First-principles data

BeMg2SeTe2 [Imm2] (-1.2% biaxial strain in the (010) plane) was studied in HSEsol, where its calculated smallest direct gap equals 2.272 eV and its median energy of the optical transitions equals 6.055 eV.